Computed values

compound & space group & functional & remark & energy of mixing ΔE_mix (reference states: Rb2BaCd2Se4 and Rb2BaCd2S4, both in space group C2/m) [meV per atom] \\
\hline
Cd2BaRb2Se2S2 & Cm & TPSSh & doubtful: it includes the strain energy of another functional's geometry & 1.987 \\
Cd2BaRb2SeS3 & Cm & AM05 & doubtful: it includes the strain energy of another functional's geometry & 6.356 \\